Simulation summary

## TiVO4 [P21/m], (010) surface, 3.7 Å film
DFT-r2SCAN results
ionization potential: 5.18 eV

## Hg<sub>4</sub>MgSTe<sub>4</sub> [Imm2, #44], (100) facet, 9.1-Å-thick slab
DFT-HSE06 results
ionization potential: 5.51 eV

## CdSe<sub>2</sub>Te<sub>2</sub>Zn<sub>3</sub> [R3m, #160], (11-20) facet, 10.5-Å-thick slab
r2SCAN+D4 results
ionization potential: 5.63 eV

## Fr5Br2I3 [C2/m], (110) surface, 5.1 Å film
DFT-HSE06 results
ionization potential: 6.00 eV

## Cd5Se2Te3 [Imm2], (100) surface, 4.5 Å film
PBEsol+D3(BJ) results
ionization potential: 5.62 eV

## NTa [I4<sub>1</sub>md, #109], (110) facet, 13.3-Å-thick slab
MS0 results
ionization potential: 3.14 eV

## Al<sub>2</sub>BiSb, slab cut parallel to the (110) plane, thickness ~9 Å, P replacing the outermost Bi atoms
HISS results
ionization potential: 5.44 eV

## Sn2PtS6, neutral S vacancy (next to 1 Pt and 2 Sn) in a sheet, 27-atom cell
DFT-PBEsol results
remark: doubtful
ionization potential: 5.53 eV